| formula | symmetry | method | result |
|---|---|---|---|
| AgTcBr5 | C2/c | r²SCAN+rVV10 | energy above the convex hull 90 meV atom⁻¹; cohesive energy E$_{c}$ 2.91 eV atom⁻¹; mass per unit volume 4.79 g/cm3 |
| Au(O2)F | C2221 | r²SCAN+rVV10 | CBM effective mass 1.10 m_0 |
| hexagonal InNiSc | P$\bar{6}$2m | r2SCAN | bulk modulus 106 GPa |
| rhombohedral Sn$_{2}$Au$_{2}$Ni$_{3}$ | R$\bar{3}$m | r2SCAN | calculated band gap with SOC 0.00 eV |
| tetragonal AuCu$_{5}$Pd$_{2}$ | I4/mmm | r2SCAN | main component V$_{zz}$ of the EFG tensor at Pd -2.93 ×10²¹ V/m²; Pd quadrupolar asymmetry parameter η$_{Q}$ 0.23; magnitude of C$_{Q}$(Pd) 46.7 MHz; frequency of the uppermost Pd NQR line 13.9 MHz |
| La3Al2Ge2 | C2/m | r2SCAN | worst-axis ρ$_{0λ}$ 31.0 ×10⁻¹⁶ Ω m² |
| triclinic SnCuF$_{6}$ | P$\bar{1}$ | r2SCAN | bulk modulus 28 GPa |
| cubic Cr$_{4}$FeCuSe$_{8}$ | F$\bar{4}$3m | r2SCAN | band-gap shift per unit pressure -28.9 meV/GPa; calculated slope of E$_{g}$ versus the natural logarithm of volume 2.26 eV; d(log moment)/d(log volume) 0.55; incompressibility K 78.1 GPa |
| monoclinic AlInCl$_{6}$ | C2 | r²SCAN+rVV10 | in-plane electron effective mass 1.1 m_0; electron density-of-states effective mass 1.0 m_0; N$_{c}$ at 300 K 2.7e+19 cm⁻³; CB1–CB2 separation 1.75 eV; effective mass (holes) 3.2 m_0; effective hole mass in the layer plane 4.1 m_0 |
| monoclinic CuCaGe$_{2}$O$_{6}$ | P2$_{1}$/c | r²SCAN shifted to the HSE06 gap | direct optical absorption onset E$_{onset}$ at 1 μm⁻¹ 4.18 eV; calculated absorption onset relative to the band gap 0.03 eV; direct optical absorption onset E$_{onset}$ at 10 μm⁻¹ 5.86 eV; absorption coefficient at 589 nm from direct transitions 0.00 per μm; maximum theoretical PV efficiency for a 0.5-micrometer-thick absorber (direct absorption only) 0.0 % |
| tetragonal PtZr$_{2}$Hf | P4/mmm | r2SCAN | PDOS(E$_{F}$) of hafnium 5d orbitals per eV per atom of Hf 0.68; PDOS(E$_{F}$) of zirconium 4d orbitals per eV per atom of Zr 1.03; PDOS(E$_{F}$) of platinum 5d orbitals per eV per atom of Pt 0.21 |
| cubic AuRhSr$_{2}$Ba$_{6}$ | Fm$\bar{3}$m | r2SCAN | reflectivity for light of wavelength 450 nm 44 %; reflectivity for light of wavelength 550 nm 48 %; reflectivity for light of wavelength 633 nm 56 %; reflectivity for light of wavelength 650 nm 57 % |
| tetragonal Pd$_{4}$NiSr$_{2}$As$_{3}$ | P$\bar{4}$m2 | r2SCAN | magnetic moment per atom 0.00 μB/atom |
| KLi6SbO6 | R-3m | r²SCAN shifted to the HSE06 gap | static index of refraction (electronic only) 1.71; high-frequency dielectric constant 2.91; RI at 589 nm 1.73; long-wavelength Δn 0.025; double refraction for 589 nm light 0.026; Abbe number V$_{d}$ 50 |
| triclinic AuY$_{6}$Br$_{10}$ | P$\bar{1}$ | r²SCAN+rVV10 | average Bader volume of Y 16.2 Å^3; average Bader volume of Au 39.3 Å^3; average Bader volume of Br 37.9 Å^3 |
| cubic PtSbSe | P2$_{1}$3 | r2SCAN | interband ε$_{2}$ at 0.5 eV 105; interband ε$_{2}$ at 0.75 eV 42; interband ε$_{2}$ at 1 eV 20; interband ε$_{2}$ at 1.25 eV 13; interband ε$_{2}$ at 1.5 eV 11; interband ε$_{2}$ at 2 eV 12 |